Simulation summary

According to PET-MAD corrected by r²SCAN, by classical dynamics, Zr16N17 (space group P-3m1, no. 164) (temperature: 1600) has an average linear CTE (300–1600 K, MD with a DFT-corrected MLIP) of 7.0 ppm/K.
At the r²SCANh level, Cd15PbGe8Si8P32 (space group P1) shows an average volume per atom of 22 Å^3/atom.
At the r²SCAN0 level, Sr3Y8CrF32 (space group P1, no. 1) shows an average volume per atom of 13 Å^3/atom.
At the HSE06 level, Zn2PCl (space group P-3m1, no. 164) shows a formation energy of -0.6 eV atom⁻¹.